## VSiW [I4mm]
PBEsol results
remark: doubtful: differences from other cells or methods may come from unequal k-meshes, smearings or other settings
lowest zone-center optical phonon frequency (negative if imaginary): 178.6 cm-1

## TaTi₂N₃ [P31m]
PET-OMAD-S (machine-learned potential) results
lowest zone-center optical phonon frequency (negative if imaginary): 74.71 cm-1

## TaP [I4₁md], uniaxially strained by -2.4% along [001]
vdW-DF2 results
lowest zone-center optical phonon frequency (negative if imaginary): 127.2 cm-1

## CdSe [P3₁21]
r2SCAN results
lowest zone-center optical phonon frequency (negative if imaginary): 23.82 cm-1

## Rb₂CdZrO₄ [I4̄], fixed K₂CdZrO₄ cell
HSE06 results
remark: doubtful: it relaxed to a cell whose proportions differ from the given one's by over 8%
lowest zone-center optical phonon frequency (negative if imaginary): 74.87 cm-1

## MnPt₅ [Cmmm], -2% equibiaxial strain in (010)
PBEsol results
lowest zone-center optical phonon frequency (negative if imaginary): 95.58 cm-1

## Zr₃MoIr₂ [Cmmm], fixed Ti₃MoIr₂ cell
r2SCAN results
lowest zone-center optical phonon frequency (negative if imaginary): 113.3 cm-1

## Hf3Bi2 [R-3m]
PET-OMat-S (machine-learned potential) results
lowest zone-center optical phonon frequency (negative if imaginary): 47.08 cm-1

## Ga₆P₂AsSb₃ [P3m1]
PET-MAD-S 1.6 (machine-learned potential) results
lowest zone-center optical phonon frequency (negative if imaginary): 35.22 cm-1

## C11b Ti₂Pd, -2.25% strain along the [100] axis, no transverse cell relaxation
EAM (force field) results
lowest zone-center optical phonon frequency (negative if imaginary): 188.0 cm-1

## PtRhAl₂ [I4/mmm]
r2SCAN results
lowest zone-center optical phonon frequency (negative if imaginary): 56.54 cm-1

## LaPdGa₃ [I4mm]
SOGGA results
lowest zone-center optical phonon frequency (negative if imaginary): 74.54 cm-1

## In4C3 [R-3m]
r2SCAN results
lowest zone-center optical phonon frequency (negative if imaginary): 65.14 cm-1

## C₃H₁₂GaN [R3m]
PET-MAD-S 1.6+D3(BJ) (machine-learned potential) results
lowest zone-center optical phonon frequency (negative if imaginary): -82.82 cm-1

## ordered Mg₀.₂₅Hg₀.₂₅Zn₀.₅Se [P3m1]
PET-OMat-S (machine-learned potential) results
lowest zone-center optical phonon frequency (negative if imaginary): 24.83 cm-1
lattice thermal conductivity at 300 K, averaged over x, y and z: 2.367 W/(m·K)
lattice thermal conductivity κ_⊥ (normal to c) at 300 K: 2.950 W/(m·K)
phonon thermal conductivity along the c-axis at 300 K: 1.201 W/(m·K)
mean phonon thermal conductivity κ_ph at 300 K, excluding phonon-isotope scattering: 2.435 W/(m·K)

## WPd₄ [I4/m]
r2SCAN results
lowest zone-center optical phonon frequency (negative if imaginary): 121.1 cm-1